Y₅Mo₂O₁₂ in Pmn2₁, no. 31 by r2SCAN+U -> upper limit of the phonon spectrum 801 cm^-1, highest Γ-point LO phonon wavenumber 793 cm^-1, average phonon frequency ⟨ω⟩ 344 cm^-1, ΘD from the first moment of the phonon DOS 660 K, maximum phonon gap 24 cm^-1, zero-point energy (ZPE) 64.0 meV atom⁻¹
LaYO₃ in Ibca, no. 73 by r2SCAN -> upper limit of the phonon spectrum 589 cm^-1, highest Γ-point LO phonon wavenumber 589 cm^-1, average phonon frequency ⟨ω⟩ 283 cm^-1, ΘD from the first moment of the phonon DOS 543 K, maximum phonon gap 33 cm^-1, zero-point energy (ZPE) 52.7 meV atom⁻¹
ZnNbO₃F in C2/m, no. 12 by r2SCAN -> upper limit of the phonon spectrum 1015 cm^-1, highest Γ-point LO phonon wavenumber 1015 cm^-1, average phonon frequency ⟨ω⟩ 343 cm^-1, ΘD from the first moment of the phonon DOS 659 K, maximum phonon gap 49 cm^-1, zero-point energy (ZPE) 63.9 meV atom⁻¹
CaAuIn in Pnma, no. 62 by r2SCAN -> upper limit of the phonon spectrum 189 cm^-1, average phonon frequency ⟨ω⟩ 110 cm^-1, ΘD from the first moment of the phonon DOS 211 K, maximum phonon gap 0 cm^-1, zero-point energy (ZPE) 20.5 meV atom⁻¹, gravimetric heat capacity at constant volume (298 K) 0.207 J g⁻¹ K⁻¹
tetragonal KN₃ by r2SCAN -> upper limit of the phonon spectrum 2168 cm^-1, highest Γ-point LO phonon wavenumber 2168 cm^-1, average phonon frequency ⟨ω⟩ 492 cm^-1, ΘD from the first moment of the phonon DOS 945 K, maximum phonon gap 739 cm^-1, zero-point energy (ZPE) 91.6 meV atom⁻¹
Hf₂ZrN₂ in R-3m, no. 166 by r2SCAN -> upper limit of the phonon spectrum 524 cm^-1, average phonon frequency ⟨ω⟩ 286 cm^-1, ΘD from the first moment of the phonon DOS 549 K, maximum phonon gap 177 cm^-1, zero-point energy (ZPE) 53.2 meV atom⁻¹, gravimetric heat capacity at constant volume (298 K) 0.217 J g⁻¹ K⁻¹
Ag2SnTeS2 in Cmc21 by r2SCAN+rVV10 -> upper limit of the phonon spectrum 372 cm^-1, highest Γ-point LO phonon wavenumber 372 cm^-1, average phonon frequency ⟨ω⟩ 142 cm^-1, ΘD from the first moment of the phonon DOS 272 K, maximum phonon gap 82 cm^-1, zero-point energy (ZPE) 26.4 meV atom⁻¹
Nb₇B₆C₃ in Cmmm, no. 65 by r2SCAN -> upper limit of the phonon spectrum 783 cm^-1, average phonon frequency ⟨ω⟩ 429 cm^-1, ΘD from the first moment of the phonon DOS 822 K, maximum phonon gap 108 cm^-1, zero-point energy (ZPE) 79.7 meV atom⁻¹, gravimetric heat capacity at constant volume (298 K) 0.369 J g⁻¹ K⁻¹
Sr₂MnSn₂O₈ in C2/m, no. 12 by r2SCAN+U -> upper limit of the phonon spectrum 661 cm^-1, highest Γ-point LO phonon wavenumber 654 cm^-1, average phonon frequency ⟨ω⟩ 350 cm^-1, ΘD from the first moment of the phonon DOS 671 K, maximum phonon gap 0 cm^-1, zero-point energy (ZPE) 65.1 meV atom⁻¹
Ca₄AsNTe in Cmcm, no. 63 by r2SCAN+rVV10 -> upper limit of the phonon spectrum 516 cm^-1, average phonon frequency ⟨ω⟩ 191 cm^-1, ΘD from the first moment of the phonon DOS 366 K, maximum phonon gap 0 cm^-1, zero-point energy (ZPE) 35.5 meV atom⁻¹, gravimetric heat capacity at constant volume (298 K) 0.424 J g⁻¹ K⁻¹
BaNi2V2O8 in R-3 by r2SCAN+U -> upper limit of the phonon spectrum 960 cm^-1, highest Γ-point LO phonon wavenumber 950 cm^-1, average phonon frequency ⟨ω⟩ 374 cm^-1, ΘD from the first moment of the phonon DOS 717 K, maximum phonon gap 267 cm^-1, zero-point energy (ZPE) 69.6 meV atom⁻¹
VNiSi in Pnma, no. 62 by r2SCAN (remark: may be too low, without LO-TO splitting) -> upper limit of the phonon spectrum 435 cm^-1
V₆Si₅ in Ibam, no. 72 by r2SCAN -> upper limit of the phonon spectrum 515 cm^-1, average phonon frequency ⟨ω⟩ 292 cm^-1, ΘD from the first moment of the phonon DOS 560 K, maximum phonon gap 0 cm^-1, zero-point energy (ZPE) 54.3 meV atom⁻¹, gravimetric heat capacity at constant volume (298 K) 0.516 J g⁻¹ K⁻¹
CaLaGaO₄ in Pnma, no. 62 by r2SCAN -> upper limit of the phonon spectrum 709 cm^-1, highest Γ-point LO phonon wavenumber 709 cm^-1, average phonon frequency ⟨ω⟩ 315 cm^-1, ΘD from the first moment of the phonon DOS 604 K, maximum phonon gap 15 cm^-1, zero-point energy (ZPE) 58.5 meV atom⁻¹
Li₂Ti₆O₁₃ in C2/m, no. 12 by r2SCAN -> upper limit of the phonon spectrum 970 cm^-1, highest Γ-point LO phonon wavenumber 970 cm^-1, average phonon frequency ⟨ω⟩ 395 cm^-1, ΘD from the first moment of the phonon DOS 757 K, maximum phonon gap 0 cm^-1, zero-point energy (ZPE) 73.4 meV atom⁻¹
Rb₈Ga₅H₁₅ in Fd-3, no. 203 by r2SCAN -> upper limit of the phonon spectrum 1671 cm^-1, average phonon frequency ⟨ω⟩ 493 cm^-1, ΘD from the first moment of the phonon DOS 946 K, maximum phonon gap 770 cm^-1, zero-point energy (ZPE) 91.7 meV atom⁻¹, gravimetric heat capacity at constant volume (298 K) 0.452 J g⁻¹ K⁻¹
KNd₂NbO₆ in C2/m, no. 12 by r2SCAN -> upper limit of the phonon spectrum 841 cm^-1, highest Γ-point LO phonon wavenumber 841 cm^-1, average phonon frequency ⟨ω⟩ 315 cm^-1, ΘD from the first moment of the phonon DOS 604 K, maximum phonon gap 47 cm^-1, zero-point energy (ZPE) 58.6 meV atom⁻¹
MnO(SO₄) in Pnma, no. 62 by r2SCAN+U -> upper limit of the phonon spectrum 1225 cm^-1, highest Γ-point LO phonon wavenumber 1216 cm^-1, average phonon frequency ⟨ω⟩ 508 cm^-1, ΘD from the first moment of the phonon DOS 974 K, maximum phonon gap 145 cm^-1, zero-point energy (ZPE) 94.4 meV atom⁻¹
ScCr₆Ge₆ in Amm2, no. 38 by r2SCAN -> upper limit of the phonon spectrum 342 cm^-1, average phonon frequency ⟨ω⟩ 188 cm^-1, ΘD from the first moment of the phonon DOS 361 K, maximum phonon gap 0 cm^-1, zero-point energy (ZPE) 35.0 meV atom⁻¹, gravimetric heat capacity at constant volume (298 K) 0.379 J g⁻¹ K⁻¹
Rh₂Sn in Pnma, no. 62 by r2SCAN -> upper limit of the phonon spectrum 235 cm^-1, average phonon frequency ⟨ω⟩ 147 cm^-1, ΘD from the first moment of the phonon DOS 282 K, maximum phonon gap 0 cm^-1, zero-point energy (ZPE) 27.3 meV atom⁻¹, gravimetric heat capacity at constant volume (298 K) 0.220 J g⁻¹ K⁻¹
Ba₂ZrSnO₆ in Fm-3m, no. 225 by r2SCAN -> upper limit of the phonon spectrum 776 cm^-1, average phonon frequency ⟨ω⟩ 295 cm^-1, ΘD from the first moment of the phonon DOS 565 K, maximum phonon gap 109 cm^-1, zero-point energy (ZPE) 54.8 meV atom⁻¹, gravimetric heat capacity at constant volume (298 K) 0.354 J g⁻¹ K⁻¹
AuGeS in Pmn2₁, no. 31 by r2SCAN -> upper limit of the phonon spectrum 316 cm^-1, average phonon frequency ⟨ω⟩ 158 cm^-1, ΘD from the first moment of the phonon DOS 302 K, maximum phonon gap 28 cm^-1, zero-point energy (ZPE) 29.3 meV atom⁻¹, gravimetric heat capacity at constant volume (298 K) 0.234 J g⁻¹ K⁻¹
ZnWO₄ in C2/c, no. 15 by r2SCAN+rVV10 -> upper limit of the phonon spectrum 933 cm^-1, highest Γ-point LO phonon wavenumber 933 cm^-1, average phonon frequency ⟨ω⟩ 385 cm^-1, ΘD from the first moment of the phonon DOS 738 K, maximum phonon gap 76 cm^-1, zero-point energy (ZPE) 71.5 meV atom⁻¹
Na3LiPb2O6 in C2/m by r2SCAN -> upper limit of the phonon spectrum 552 cm^-1, highest Γ-point LO phonon wavenumber 552 cm^-1, average phonon frequency ⟨ω⟩ 279 cm^-1, ΘD from the first moment of the phonon DOS 535 K, maximum phonon gap 0 cm^-1, zero-point energy (ZPE) 51.8 meV atom⁻¹